{"formula": "amorphous indium gallium zinc oxide with an atomic ratio of In:Ga:Zn = 1:2:1", "case": "O atom (bonded to 2 In and 1 Ga; 3.05 Å from the defect) at interstitial H (charge -1; as a hydroxyl; nearest metals In at 2.5 Å, In at 2.6 Å, In at 2.6 Å, Ga at 2.9 Å and In at 3.0 Å)", "xc": "DFT-r2SCAN", "remark": "such values missed their lab check; a learned potential made the glass; it may ionize in a larger cell; metals trap two of the electrons, and in HSE06 such forms are almost never as stable as charge +1; includes a lasting rearrangement of the glass; the sign means little, as η is near 1", "C_Q(¹⁷O) [MHz]": 3.12, "quadrupolar asymmetry parameter η_Q": 0.97}